ScSbIn₂O₆ (No. 146), (2+2) SL
functional: PBEsol
volume: 12.9 Å^3/atom

ScZrN₂ (No. 123)
functional: r²SCAN-L
volume: 11.7 Å^3/atom

ordered ZrIn₀.₅Ga₀.₅ (No. 65)
functional: PBEsol
volume: 19.8 Å^3/atom

Ti₄ZnGaN₂ (No. 164), (2+2) SL
functional: r2SCAN
volume: 13.0 Å^3/atom

Cs2Pb2AsP (R3m), 1 + 1 superlattice
functional: LAK
volume: 39.2 Å^3/atom

zeta-Nb₄C₃
functional: HSE12
volume: 12.2 Å^3/atom

Ta5V5Ru2 (Pmmm), 1 + 1 superlattice
functional: r2SCAN
volume: 15.2 Å^3/atom

NdYGa4Sb2 (P4/mmm), 1 + 1 superlattice
functional: PBEsol
remark: doubtful: the cells may be in different spin or electronic states, so their differences needn't come from the stated change
volume: 21.3 Å^3/atom